Calculated properties

Task: estimate the DFT-PBEsol result for Mg2Ni3Ga (R-3m) (+1.5% uniaxial strain parallel to [1-100]).
Answer: density of states N(E) averaged over approximately EF ± 0.2 eV 0.468 states/eV per atom, strain energy 1.569 meV per atom and uniaxial stress (tension positive) 2.617 GPa